{"formula": "tetragonal RuIn2", "sg": "P4/mmm, #123", "xc": "r2SCAN meta-GGA", "density [g/cm³]": 8.657, "mean distance to the nearest neighbour [Å]": 2.743, "lattice constant a [Å]": 4.563, "lattice constant c [Å]": 3.046, "mean distance from the Ru site to its 10 nearest neighbours [Å]": 2.804}